{"compound": "calcite-type CdCO3", "system": "+0.75% uniaxial deformation along [0001]", "method": "DFT-PBEsol", "remark": "doubtful", "κ_ph(300 K) perpendicular to the c axis [W/(m K)]": 3.987}